According to r2SCAN, the (11-20) surface of In4PSb3 [R3m] (9.0 Å film) has a surface energy of 0.42 J/m². At the r2SCAN level, the (100) surface of CsAgCl2 [P4/nmm] (5.0 Å film) shows a surface energy of 0.19 J/m².